| crystal | symmetry | case | functional | remark | result |
|---|---|---|---|---|---|
| tetragonal NdBi2O4I | P4/mmm, tetragonal | temperature: 600 K | r2SCAN | - | median speed (heat carriers along the best direction) 1.6 km/s; median lifetime (heat carriers along the best direction) 4.1 ps |
| SrSnS2 | Cm | - | r2SCAN+rVV10 | has imaginary modes; without LO-TO splitting | top optical phonon 220 cm⁻¹ |
| orthorhombic Sr4FeRuO8 | Cmmm, orthorhombic | temperature: 300 K | r2SCAN+U | - | lattice thermal conductivity (a) 4.2 W/(m K); lattice thermal conductivity (b) 3.9 W/(m K); lattice thermal conductivity (c) 4.2 W/(m K) |
| tetragonal CeOs4B4 | P4_2/n, tetragonal | temperature: 300 K | r2SCAN | - | frequency below which heat is carried in 100 nm grains (50%) 89 cm-1; frequency below which heat is carried in 100 nm grains (90%) 175 cm-1 |